Calculated properties

Task: estimate the LDA result for a 5-layer stack of WSe2 in AbA BcB AbA BaB CbC stacking (stacking written from the bottom layer up, anion sites capitalized) (remark: not checked against measurements).
Answer: E_VBM − E_vac (top side) -4.979 eV and CBM energy referenced to the top-surface vacuum level -4.026 eV

Task: estimate the ωB97M-V//ωB97X-D3(BJ) result for dissociative electron capture by gaseous SiCl₃(NH₃) to give SiCl₂(NH₃) + Cl⁻ (remark: not checked against measurements).
Answer: thermodynamic threshold energy at 0 K -1.39 eV

Task: estimate the HSE06 ΔSCF on r2SCAN+rVV10 geometries result for a surface Ga atom (bonded to 4 O; 2.1 Å below the adsorbate-free surface's top heavy atom) beside reacted GaMe3 (split into C2H6Ga (on O) and CH3 (on Ga)) on amorphous InGaZnO4 with 6.9 OH per nm² (coverage 0.86 per nm²) (remark: its lab check passed, but had no case like this; one small patch, and a learned potential made the glass; the surface is metastable, as it has a lower form; other products may be lower).
Answer: Ga 2p3/2 core-level shift with respect to the substrate line 0.66 eV

Task: estimate the r2SCAN+rVV10 result for a surface Ru atom (bonded to 6 Al and 4 Ru, and to S of the adsorbate; 0.1 Å above the adsorbate-free surface's top heavy atom; one of 2 alike) beside intact adsorbed BuSH on RuAl(110) (clean surface) (adsorbed at a surface density of 1.00 × 10¹⁴ per cm²) (remark: at best metastable, as a reacted form is lower).
Answer: length of the shortest ruthenium–aluminum bond 2.58 Å, max. Ru-Al bond distance 2.70 Å, min. Ru-Ru bond distance 2.93 Å, d_max(Ru–Ru) 3.07 Å and interatomic distance of the Ru-S bond (substrate to adsorbate) 2.29 Å

Task: estimate the r2SCAN+rVV10 result for HexSH adsorbed on amorphous SiO2 with 2.1 OSiMe3 and 2.1 OH per nm² (molecularly adsorbed at 0.69 per nm²) (remark: one small patch, and a learned potential made the glass; the surface is metastable, as it has a lower form).
Answer: E_def,surf 0.08 eV, energy cost of distorting the adsorbate from its free geometry to its adsorbed geometry 0.02 eV, interaction term of the adsorption energy, with adsorbate and surface in their deformed geometries -0.80 eV and ΔEc,nl on adsorption (nonlocal dispersion term) -0.57 eV

Task: estimate the r2SCAN result for a Ga atom (bonded to 5 O; 2.51 Å from the defect) at an O vacancy holding two H (charge +2; as one H on metal and a hydroxyl; the missing O was bonded to 1 In and 2 Ga; nearest metals Ga at 2.0 Å, In at 2.0 Å, Ga at 2.5 Å, Zn at 3.5 Å and Ga at 3.5 Å) in non-crystalline In–Ga–Zn oxide with [In]:[Ga]:[Zn] = 2:3:1 (remark: not checked against measurements; a learned potential made the glass; without the cell's charged background, about 0.2 eV higher per unit of positive charge; with the core hole its sign may differ).
Answer: initial-state contribution to the Ga 1s binding energy shift from the average over Ga atoms in the defect-free film -0.10 eV and Ga 1s binding energy shift without final-state effects, relative to the same atom in the absence of the defect 0.41 eV

Q: What does PBE0-D3(BJ)/SMD//B3LYP-D4 with no outer waters give for the addition of one C₆H₁₂NO₄⁻ ligand to [Cu(H₂O)₄]⁺ in water to form neutral [Cu(C₆H₁₂NO₄)(H₂O)] with loss of 3 H₂O (ligand, in any protonation state: bicinate) (remark: the same calculation in ωB97M-V/SMD missed its lab check; the method's mean absolute error on like measurements is 8.8 log units)?
A: The binding constant expressed as log10 K at 25 °C is 10.9.

Task: estimate the r2SCAN+rVV10//rev-vdW-DF2 result for the elementary step CH₃CHC(C)O* + O* → CH₂CHC(C)O* + OH* on Mo(321) (remark: the same calculation in rev-vdW-DF2 missed its lab check).
Answer: activation energy relative to the separately adsorbed reactants 1.51 eV

Q: What does r2SCAN ΔSCF give for an O atom (neighbours Zn at 2.00 Å (which has 4 O), In at 2.09 Å (5 O), In at 2.21 Å (6 O), Zn at 2.33 Å (5 O)) in amorphous InZnO_x (In/Zn = 1/2) (non-defective cell, melt-quench realization 1) (remark: not checked against measurements; a learned potential made the glass)?
A: The O 1s core-level binding energy shift relative to the O average in the defect-free film is -0.31 eV.

Task: estimate the PBEsol result for wurtzite AlN with In on 16.7% of the cation sites ((0001) film at +3% biaxial strain, one quasi-random Al40In8N48 cell) (remark: the same calculation in r2SCAN+rVV10 missed its lab check).
Answer: thickness coupling coefficient kt² 13.3 %

Q: What does r2SCAN give for a ruthenium dopant on an aluminum site (Ru_Al) in cubic aluminum phosphide (remark: this charge state isn't settled)?
A: The closest ruthenium–phosphorus distance, charge state -1 is 2.31 Å and the ruthenium displacement from the lattice site in the -1 charge state is 0.03 Å.

Task: estimate the one-shot HSE06 on r2SCAN+rVV10 orbitals and geometries result for a free-standing (101) film of 8 cation layers cut from polar orthorhombic (Pca21) HfO2 (polar axis c, 1×2 cell, with 3 × (OH⁻ added on the positive face and H⁺ added on the negative face) per 73 Å² cell) (remark: this method missed its lab check; sensitive to the arrangement of H; the k-mesh can miss a band edge).
Answer: ionization energy (IE) from the bulk VBM at the face with positive polarization charge 7.37 eV and ionization energy from the bulk VBM at the negative polar surface 6.55 eV